DFT results

Crystal & System & Functional & Remark & Result \\
\hline
interstitial Cl in amorphous Ga-Zn oxide (Ga:Zn = 1:2) & at a site where it rests at charge -1 as a chloride ion, with Cl bonded to Zn at 2.41 Å, Zn at 2.42 Å, Zn at 2.47 Å, Fermi level at the conduction band minimum, against ½Cl2 & DD-PBE0 & a learned potential made the glass; not checked against measurements; one site in one model & formation energy in charge state -1 -2.34 eV \\
F_i in low-density a-InGaZnO4 (ρ = 5.53 g/cm³) & at a site where it rests at charge -1 as a fluoride ion, with F bonded to Zn at 2.01 Å, In at 2.06 Å, Fermi level at the conduction band minimum, against ½F2 & HSE06 (relaxed in HSE06) & a learned potential made the glass; not checked against measurements; one site in one model & formation energy in charge state -1 -3.87 eV \\
Ru adatom on the (10-11) surface of hcp Ru & in a larger cell of 144 sites, ideal cut, lowest-energy termination & PBEsol & not checked against measurements & E_form vs. bulk 0.98 eV \\
CH3O adsorbed on the (100) facet of RuAl with Al as the terminating layer & - & RPBE//rev-vdW-DF2 & the same calculation in rev-vdW-DF2 missed its lab check & energy of formation from CH4(g), H2O(g) and H2(g) 0.24 eV \\
an O vacancy in amorphous In-Ga-Zn oxide (In:Ga:Zn = 1:3:2) & mean over sites, Fermi level at the conduction band minimum, against ½O2 & r2SCAN & a learned potential made the glass; not checked against measurements & formation energy in charge state +2 3.89 eV; formation energy in charge state 0 3.81 eV \\
Mo((CH3)3CN)2(CH3NCH2)(N(CH3)2) adsorbed on Mo(321) & - & rev-vdW-DF2 & this method missed its lab check; some starts fell apart, so it may be short-lived & formation energy relative to Mo(s), CH4(g), NH3(g) and H2(g) 5.16 eV \\
Sc(CH3)Cp2 adsorbed on Al/Sc-terminated Al3Sc(111) & - & rev-vdW-DF2 & this method missed its lab check; some starts fell apart, so it may be short-lived & formation energy relative to Sc(s), CH4(g) and H2(g) 8.47 eV \\
COH adsorbed on the (111) facet of NiSi2 with Si as the terminating layer & - & r²SCAN+rVV10//rev-vdW-DF2 & the same calculation in rev-vdW-DF2 missed its lab check & energy of formation from CH4(g), H2O(g) and H2(g) 3.21 eV \\